{"formula": "Pd3NiSe4", "sg": "P42/m", "case": "neutral Ni vacancy, 32-atom cell", "xc": "DFT-r2SCAN", "remark": "doubtful: the average over energy may be far from the value at the Fermi level itself, and can even change the other way", "density of states within about 0.4 eV of the Fermi energy [states/eV per atom]": 0.437}
{"formula": "orthorhombic NbPtB (niobium platinum boride)", "sg": "Cmcm", "case": "Vac_Nb×, simulation box of 30 atoms", "xc": "HSEsol", "density of states within about 0.4 eV of the Fermi energy [states/eV per atom]": 0.345}
{"formula": "hexagonal Mn3Ge (manganese germanide)", "sg": "P63/mmc", "case": "Ag_Ge, with 16.7% silver", "xc": "HISS", "density of states within about 0.4 eV of the Fermi energy [states/eV per atom]": 0.400, "near-EF spin polarization [%]": -37.97, "total spin moment per cell [Bohr magnetons]": 64.73, "max. atomic spin moment ms [Bohr magnetons]": 3.709}
{"formula": "B2 IrAl", "sg": "Pm-3m, no. 221", "case": "Bi substitutional on Al, 1 in 16", "xc": "r2SCAN+D3(BJ)-ATM", "density of states within about 0.4 eV of the Fermi energy [states/eV per atom]": 0.499}
{"formula": "rhombohedral Rh-Co compound Rh2Co5", "sg": "R-3m", "case": "Ir_Co (site 1 of 3), with 20% iridium", "xc": "DFT-PBEsol", "density of states within about 0.4 eV of the Fermi energy [states/eV per atom]": 1.276, "near-EF spin polarization [%]": -25.69, "total spin moment per cell [Bohr magnetons]": 7.373, "max. atomic spin moment ms [Bohr magnetons]": 1.811}
{"formula": "monoclinic Mo3S4TaTe4", "sg": "Pm", "xc": "rVV10", "density of states within about 0.4 eV of the Fermi energy [states/eV per atom]": 0.328}
{"formula": "C15 PuRu2", "case": "Ru_Pu×, simulation box of 24 atoms", "xc": "DFT-r2SCAN", "remark": "doubtful", "density of states within about 0.4 eV of the Fermi energy [states/eV per atom]": 1.396, "near-EF spin polarization [%]": 51.82, "total spin moment per cell [Bohr magnetons]": 22.67, "max. atomic spin moment ms [Bohr magnetons]": 4.916}
{"formula": "mitrofanovite Pt3Te4", "sg": "R-3m", "xc": "DFT (LDA)", "density of states within about 0.4 eV of the Fermi energy [states/eV per atom]": 0.347}
{"formula": "tetragonal Co3Se4 (cobalt selenide)", "sg": "I41/amd", "xc": "DFT-HSE06", "remark": "doubtful: the cells may be in different spin or electronic states, so their differences needn't come from the stated change", "density of states within about 0.4 eV of the Fermi energy [states/eV per atom]": 0.574}
{"formula": "Mg2Sc3Ag", "sg": "P4/mmm", "xc": "OFR2", "density of states within about 0.4 eV of the Fermi energy [states/eV per atom]": 1.007}
{"formula": "rhombohedral PSe3Te4Y8", "sg": "R-3m", "case": "Te_Y× (next to 3 Se and 3 Te), simulation box of 32 atoms", "xc": "DFT (LDA)", "density of states within about 0.4 eV of the Fermi energy [states/eV per atom]": 0.362}
{"formula": "LaPdGe2", "sg": "Cmcm", "xc": "DFT-PBEsol", "density of states within about 0.4 eV of the Fermi energy [states/eV per atom]": 0.416}
{"formula": "orthorhombic SrLa3Ti4O12 (strontium lanthanum titanium oxide)", "sg": "Pmm2", "case": "N_O (site 2 of 6), 1-in-24 replacement", "xc": "DFT-r2SCAN", "density of states within about 0.4 eV of the Fermi energy [states/eV per atom]": 0.347}
{"formula": "trigonal ordered PtS0.2Se0.8Te", "sg": "P3m1", "case": "Br_Se (site 4 of 4), 1-in-12 replacement", "xc": "r2SCAN+D3(BJ)", "density of states within about 0.4 eV of the Fermi energy [states/eV per atom]": 0.372}
{"formula": "Ti2TaSb", "sg": "P42/mmc", "case": "Nb substituting for Ta, 1 in 8", "xc": "DFT-r2SCAN", "density of states within about 0.4 eV of the Fermi energy [states/eV per atom]": 1.220}
{"formula": "rhombohedral Pt6In8Si (platinum indium silicide)", "sg": "R-3", "xc": "WC", "density of states within about 0.4 eV of the Fermi energy [states/eV per atom]": 0.265}